DFT results

Task: estimate the r2SCAN meta-GGA result for recoil-free γ-ray resonance absorption by antimony-121 in orthorhombic Sc2GeSb in Cmcm, No. 63.
Answer: Sb isomer shift relative to InSb 1.21 mm/s, eQV_zz(Sb) -1.01 mm/s, Vzz(Sb) 2.30 ×10²¹ V/m² and EFG asymmetry parameter η at the Sb site 0.14

Q: What does r2SCAN meta-GGA give for recoil-free γ-ray resonance absorption by antimony-121 in tetragonal AuAg2Sb in I4/mmm, No. 139?
A: The Sb isomer shift relative to InSb is -2.25 mm/s, the eQV_zz(Sb) is 0.87 mm/s, the Vzz(Sb) is -1.98 ×10²¹ V/m² and the EFG asymmetry parameter η at the Sb site is 0.00.

Task: estimate the r2SCAN meta-GGA result for the 121Sb Mössbauer spectrum of Yb2YSbO6 in P21/c.
Answer: Sb isomer shift relative to InSb 5.35 mm/s, eQV_zz(Sb) 1.03 mm/s, Vzz(Sb) -2.35 ×10²¹ V/m² and EFG asymmetry parameter η at the Sb site 0.88

Q: What does r2SCAN meta-GGA give for the 121Sb Mössbauer spectrum of Sr2AlSbS5 in Cmc21?
A: The Sb isomer shift relative to InSb is -7.57 mm/s, the eQV_zz(Sb) is 7.66 mm/s, the Vzz(Sb) is -17.5 ×10²¹ V/m² and the EFG asymmetry parameter η at the Sb site is 0.06.

Q: What does r2SCAN meta-GGA give for the 121Sb Mössbauer spectrum of YFe4Sb12 in Im-3?
A: The Sb isomer shift relative to InSb is -0.66 mm/s, the eQV_zz(Sb) is 7.77 mm/s, the Vzz(Sb) is -17.7 ×10²¹ V/m² and the EFG asymmetry parameter η at the Sb site is 0.46.

Q: What does r2SCAN meta-GGA give for recoil-free γ-ray resonance absorption by antimony-121 in trigonal Ni2AcLaSb2 in P-3m1, No. 164?
A: The Sb isomer shift relative to InSb is 2.13 mm/s, the eQV_zz(Sb) is 2.04 mm/s, the Vzz(Sb) is -4.64 ×10²¹ V/m² and the EFG asymmetry parameter η at the Sb site is 0.00.

Task: estimate the r2SCAN meta-GGA result for recoil-free γ-ray resonance absorption by antimony-121 in orthorhombic La3SbO7 in Cmcm, No. 63.
Answer: Sb isomer shift relative to InSb 7.73 mm/s, eQV_zz(Sb) -5.83 mm/s, Vzz(Sb) 13.3 ×10²¹ V/m² and EFG asymmetry parameter η at the Sb site 0.29

Q: What does r2SCAN meta-GGA give for the 121Sb Mössbauer spectrum of Sr2DySbO6 in P21/c?
A: The Sb isomer shift relative to InSb is 8.38 mm/s, the eQV_zz(Sb) is -0.36 mm/s, the Vzz(Sb) is 0.82 ×10²¹ V/m² and the EFG asymmetry parameter η at the Sb site is 0.90.